At the r2SCAN-L level, VAuAl (space group #194) (remark: not the ground state) shows a mean atomic volume of 16.0 Å³ per atom.